{"compound": "OsPSb", "space_group": "P21/c, monoclinic", "method": "DFT-r2SCAN", "density ρ [g/cc]": 10.53, "formation energy ΔEcp relative to the most competing phases [meV atom⁻¹]": 77, "cohesion energy [eV atom⁻¹]": 4.94}
{"compound": "CoCsH5Rb", "space_group": "P21/m, monoclinic", "method": "DFT-PBEsol", "density ρ [g/cc]": 3.51}
{"compound": "As4KPd3", "space_group": "P6/mmm, hexagonal", "method": "DFT-PBE", "density ρ [g/cc]": 5.09, "formation energy ΔEcp relative to the most competing phases [meV atom⁻¹]": 148, "cohesion energy [eV atom⁻¹]": 3.23, "density of states at the Fermi level [per eV per atom]": 0.50}
{"compound": "La3ZrO", "space_group": "Pm-3m", "system": "no spin", "method": "DFT-r2SCAN", "density ρ [g/cc]": 6.60, "cohesion energy [eV atom⁻¹]": 5.20, "density of states at the Fermi level [per eV per atom]": 0.966}
{"compound": "Li3PtSi", "space_group": "P63/mmc, hexagonal", "method": "DFT-r2SCAN", "density ρ [g/cc]": 5.36, "formation energy ΔEcp relative to the most competing phases [meV atom⁻¹]": -28, "density of states at the Fermi level [per eV per atom]": 0.20}
{"compound": "KNaSe3", "space_group": "Cmc21, orthorhombic", "method": "DFT-PBE", "density ρ [g/cc]": 3.38, "formation energy ΔEcp relative to the most competing phases [meV atom⁻¹]": 16, "cohesion energy [eV atom⁻¹]": 2.69}
{"compound": "rubidium chlorate", "space_group": "R3m, rhombohedral", "measured": "density = 3.19 g/cm³ (298 K)", "method": "DFT-r2SCAN", "density ρ [g/cc]": 3.24, "formation energy ΔEcp relative to the most competing phases [meV atom⁻¹]": 97, "cohesion energy [eV atom⁻¹]": 2.92}
{"compound": "tantalum trisulfide", "space_group": "P21/m, monoclinic", "measured": "TaS3 (monoclinic, P21/m): density = 6.2 g/cm³ (X-ray diffraction)", "method": "vdW-DF3-opt2", "density ρ [g/cc]": 6.42, "formation energy ΔEcp relative to the most competing phases [meV atom⁻¹]": 33, "density of states at the Fermi level [per eV per atom]": 0.23}
{"compound": "BBaH5", "space_group": "R3m, rhombohedral", "method": "DFT-r2SCAN", "density ρ [g/cc]": 2.98, "cohesion energy [eV atom⁻¹]": 3.33}
{"compound": "As2BaSi2", "space_group": "P42mc, tetragonal", "method": "DFT-r2SCAN", "density ρ [g/cc]": 4.51, "cohesion energy [eV atom⁻¹]": 4.07}
{"compound": "LiPb2Tl", "space_group": "P4/mmm, tetragonal", "method": "DFT-r2SCAN", "density ρ [g/cc]": 9.53, "cohesion energy [eV atom⁻¹]": 2.44, "density of states at the Fermi level [per eV per atom]": 0.517}
{"compound": "As5CuGe3Mg", "space_group": "P1, triclinic", "method": "DFT-r2SCAN", "density ρ [g/cc]": 4.91, "formation energy ΔEcp relative to the most competing phases [meV atom⁻¹]": 20, "cohesion energy [eV atom⁻¹]": 3.32}
{"compound": "NaTaS3", "space_group": "Cmcm", "method": "DFT-r2SCAN", "density ρ [g/cc]": 5.12, "formation energy ΔEcp relative to the most competing phases [meV atom⁻¹]": 76, "cohesion energy [eV atom⁻¹]": 4.73}
{"compound": "Cl2ILi", "space_group": "R-3m, rhombohedral", "method": "r2SCAN+rVV10", "density ρ [g/cc]": 3.22, "formation energy ΔEcp relative to the most competing phases [meV atom⁻¹]": 73, "cohesion energy [eV atom⁻¹]": 2.54}
{"compound": "1T-tantalum diselenide", "space_group": "P-3m1, trigonal", "measured": "density = 8.569 g/cm³ (1T)", "method": "vdW-DF3-opt2", "density ρ [g/cc]": 8.69, "formation energy ΔEcp relative to the most competing phases [meV atom⁻¹]": 20, "density of states at the Fermi level [per eV per atom]": 0.52}
{"compound": "AlIrSc", "space_group": "Cmcm, orthorhombic", "method": "DFT-r2SCAN", "density ρ [g/cc]": 8.52, "cohesion energy [eV atom⁻¹]": 5.90, "density of states at the Fermi level [per eV per atom]": 0.595}